Simulation summary

| formula | space group | theory | result |
|---|---|---|---|
| tetragonal Rb₂CuAuBr₂Cl₄ | #139 | r2SCAN+rVV10 | field gradient Vzz (Au) -0.82 ×10²¹ V/m²; field gradient's asymmetry (Au) 0.00; quadrupole coupling size (Au) 10.8 MHz; highest NQR line (Au) 5.41 MHz |
| tetragonal BaHfPt | #129 | r²SCAN | field gradient Vzz (Hf) 18.7 ×10²¹ V/m² |
| hexagonal Ti₂AuN | #194 | r²SCAN | field gradient Vzz (Au) -37.0 ×10²¹ V/m²; field gradient's asymmetry (Au) 0.00 |
| tetragonal Ca₂AuBi | #123 | r2SCAN+rVV10 | field gradient Vzz (Au) 17.1 ×10²¹ V/m²; field gradient's asymmetry (Au) 0.00 |